Computed values

| Crystal | Symmetry | System | measured | Method | Remark | Result |
|---|---|---|---|---|---|---|
| wurtzite GaN co-doped with Li (12.5% of cation sites) and Si (25% of cation sites) | - | stress-free, one quasi-random Ga30Si12Li6N48 cell | - | GGA-PBEsol | not checked against measurements | unit-cell dimension a 3.121 angstrom; c-axis lattice constant 5.080 angstrom |
| zinc blende AlN with Ca on 12.5% of the cation sites and Ge on 12.5% of the cation sites | - | stress-free, one quasi-random Al36Ca6Ge6N48 cell | - | DFT-LDA | not checked against measurements | unit-cell dimension a 4.448 angstrom |
| MgIr3Si7 | R-3c, #167 | - | - | r2SCAN meta-GGA | - | a (hexagonal axes) 7.533 angstrom; c (hexagonal axes) 19.872 angstrom |
| anatase cell of 8 TiO2 units with 4 Al and 4 Sb occupying Ti positions | - | lowest arrangement found, stress-free, space group P2/c, the ideal anatase cell's axes a ≤ b | - | DFT-LDA | not checked against measurements | length of lattice vector a 3.779 angstrom; b 3.779 angstrom; c lattice parameter 9.459 angstrom; V/f.u. 33.77 Å3; maximum lattice angle deviation from 90° 0.3 degrees |
| Ba2N | R-3m, #166 | - | - | GGA-PBEsol | without dispersion, so weakly bound layers or chains may lie too far apart | a (hexagonal axes) 3.924 angstrom; c (hexagonal axes) 22.471 angstrom |
| wurtzite AlN with Ca on 2.08% of the cation sites and O on 2.08% of the anion sites | - | stress-free, one quasi-random Al47CaN47O cell | - | GGA-PBEsol | not checked against measurements | unit-cell dimension a 3.126 angstrom; c-axis lattice constant 4.990 angstrom |
| Be-doped wurtzite ZnO with Be on 8.33% of cation sites | - | stress-free, one quasi-random Zn44Be4O48 cell | - | DFT-LDA | not checked against measurements | unit-cell dimension a 3.141 angstrom; c-axis lattice constant 5.081 angstrom |
| rock-salt-structured MgO with Mg-site Be substitution (1 in 16 f.u.) | - | (111) film at 0% biaxial strain, space group R3m, pseudocubic axes a ≤ b ≤ c | - | r2SCAN+rVV10 | not checked against measurements | length of lattice vector a 4.175 angstrom; b 4.175 angstrom; c lattice parameter 4.175 angstrom; V/f.u. 18.19 Å3; maximum lattice angle deviation from 90° 0.2 degrees |
| La-doped wurtzite GaN with La on 33.3% of cation sites | - | (0001) film at +2% biaxial strain, one quasi-random Ga32La16N48 cell | - | r2SCAN meta-GGA | not checked against measurements | unit-cell dimension a 3.514 angstrom; c-axis lattice constant 5.431 angstrom |
| Be/W co-substituted rutile TiO2 (1 Be and 1 W per 8 f.u., each replacing one Ti) | - | lowest arrangement found, stress-free, space group P1, the ideal rutile cell's axes a ≤ b | - | DFT-LDA | not checked against measurements; the rutile cell is partly reconstructed | length of lattice vector a 4.552 angstrom; b 4.647 angstrom; c lattice parameter 2.899 angstrom; V/f.u. 30.66 Å3; maximum lattice angle deviation from 90° 0.4 degrees |
| r-TiO2 (rutile phase) | - | (101) film strained 50% of the way to the lattice of SnO2, space group P1, the ideal rutile cell's axes | - | GGA-PBEsol | not checked against measurements | length of lattice vector a 4.678 angstrom; b 4.681 angstrom; c lattice parameter 2.928 angstrom; V/f.u. 32.04 Å3; maximum lattice angle deviation from 90° 1.9 degrees |
| wurtzite Al0.83Sc0.17N with Gd on 12.5% of the cation sites | - | stress-free, one quasi-random Al34Sc8Gd6N48 cell | - | HSE06 hybrid DFT | not checked against measurements | unit-cell dimension a 3.285 angstrom; c-axis lattice constant 5.069 angstrom |
| 180° polarization domain wall on (10-10) in wurtzite-structure Al0.167Ga0.833N | - | the zigzag inversion boundary IDB*, one random arrangement of 216 sites | - | r2SCAN+rVV10 | - | a-axis length of the single-domain crystal 3.164 angstrom; c (single domain) 5.145 angstrom |
| zinc blende Al0.67Sc0.33N with Zn on 4.17% of the cation sites and Ti on 4.17% of the cation sites | - | stress-free, one quasi-random Al28Sc16Ti2Zn2N48 cell | - | r2SCAN meta-GGA | not checked against measurements | unit-cell dimension a 4.555 angstrom |
| anatase TiO2 with 1 Al for Ti and 1 P for Ti in 16 formula units | - | lowest arrangement found, stress-free, space group P1, the ideal anatase cell's axes a ≤ b | - | GGA-PBEsol | not checked against measurements | length of lattice vector a 3.714 angstrom; b 3.790 angstrom; c lattice parameter 9.647 angstrom; V/f.u. 33.95 Å3; maximum lattice angle deviation from 90° 0.3 degrees |
| wurtzite ZnO with Mg on 33.3% of the cation sites | - | (0001) film at -3% biaxial strain, one quasi-random Zn32Mg16O48 cell | - | r2SCAN+rVV10 | not checked against measurements | unit-cell dimension a 3.142 angstrom; c-axis lattice constant 5.315 angstrom |
| wurtzite Al0.67Sc0.33N co-doped with Zn (2.08% of cation sites) and Hf (2.08% of cation sites) | - | stress-free, one quasi-random Al30Sc16HfZnN48 cell | - | r2SCAN meta-GGA | not checked against measurements | unit-cell dimension a 3.279 angstrom; c-axis lattice constant 5.016 angstrom |
| AlN in the zinc blende structure with beryllium occupying 12.5% of the cation sites and compensating vacancies at 4.17% of the nitrogen sites | - | stress-free, one quasi-random Al42Be6N46 cell | - | r2SCAN meta-GGA | not checked against measurements | unit-cell dimension a 4.347 angstrom |
| zinc-blende GaN co-doped with 2.08% Zn on the cation sublattice and 2.08% O on the anion sublattice | - | stress-free, one quasi-random Ga47ZnN47O cell | - | r2SCAN+rVV10 | not checked against measurements | unit-cell dimension a 4.491 angstrom |
| cubic rocksalt (B1) Al0.67Sc0.33N with 2.08% boron substitution on the cation sublattice | - | stress-free, one quasi-random Al31Sc16BN48 cell | - | r2SCAN meta-GGA | not checked against measurements | unit-cell dimension a 4.223 angstrom |
| polar orthorhombic (Pca21) HfO2 with N on 1.56% of the anion sites and F on 1.56% of the anion sites | - | stress-free, Hf32O62NF cell | - | r2SCAN meta-GGA | not checked against measurements | unit-cell dimension a 5.248 angstrom; lattice parameter b 5.034 angstrom; c-axis lattice constant 5.067 angstrom |
| ZrO2:Ce (Pca2₁, Ce on 6.25% of cation sites) | - | (111) film at -1% biaxial strain, one quasi-random Zr30Ce2O64 cell | - | GGA-PBEsol | not checked against measurements | unit-cell dimension a 5.246 angstrom; lattice parameter b 5.063 angstrom; c-axis lattice constant 5.088 angstrom |
| wurtzite AlN doped with Zr (12.5% of cation sites), charge-compensated by cation vacancies (4.17% of cation sites) | - | stress-free, one quasi-random Al40Zr6N48 cell | - | HSE06 hybrid DFT | not checked against measurements | unit-cell dimension a 3.185 angstrom; c-axis lattice constant 4.959 angstrom |
| polar Pca2₁ HfO2 containing Ni on 9.38% of cation sites together with compensating O-site vacancies on 4.69% of O sites | - | stress-free, one quasi-random Hf29Ni3O61 cell | - | r2SCAN meta-GGA | not checked against measurements | unit-cell dimension a 5.211 angstrom; lattice parameter b 5.024 angstrom; c-axis lattice constant 5.060 angstrom |
| OsAl | Pm-3m, #221 | - | a = 3.001 Å (B2) | r2SCAN meta-GGA | - | length of lattice vector a 2.9976 angstrom |
| TiAlN2 | I41/amd | an ordered alloy | - | r2SCAN meta-GGA | - | length of lattice vector a 4.155 angstrom; c lattice constant 8.316 angstrom |
| zinc blende Al0.67Sc0.33N with Mg on 8.33% of the cation sites and Ti on 8.33% of the cation sites | - | stress-free, one quasi-random Al24Sc16Ti4Mg4N48 cell | - | r2SCAN meta-GGA | not checked against measurements | unit-cell dimension a 4.584 angstrom |
| perovskite SrTiO3 with 1 La for Sr and 1 Al for Ti in 4 formula units | - | lowest arrangement found, (110) film clamped to the lattice of SrRuO3, space group P1, pseudocubic axes a ≤ b | - | GGA-PBEsol | not checked against measurements; for one orientation of the dopants | length of lattice vector a 3.860 angstrom; b 3.867 angstrom; c lattice parameter 3.900 angstrom; V/f.u. 58.20 Å3; avg. ∠M–X–M (X = anion linking MX₆ octahedra) 169.4 degrees; maximum lattice angle deviation from 90° 1.1 degrees |
| cubic rocksalt (B1) AlN with 2.08% boron substitution on the cation sublattice | - | stress-free, one quasi-random Al47BN48 cell | - | GGA-PBEsol | not checked against measurements | unit-cell dimension a 4.047 angstrom |
| MgIn3 | Pm-3m, #221 | - | a = 4.6 Å (L1_2 (AuCu3 type)) | RPBE | - | length of lattice vector a 4.730 angstrom |
| layered hexagonal (held flat) GaN with Ca on 4.17% of the cation sites and Nb on 2.08% of the cation sites | - | stress-free, one quasi-random Ga45Ca2NbN48 cell | - | r2SCAN meta-GGA | not checked against measurements | unit-cell dimension a 3.339 angstrom; c-axis lattice constant 4.726 angstrom |
| perovskite phase of SrTiO3 | - | (001) film clamped to the lattice of LaNiO3, space group I4cm, pseudocubic axes a ≤ b | - | r2SCAN+rVV10 | not checked against measurements | length of lattice vector a 3.806 angstrom; b 3.806 angstrom; c lattice parameter 4.002 angstrom; V/f.u. 57.96 Å3; avg. ∠M–X–M (X = anion linking MX₆ octahedra) 169.2 degrees |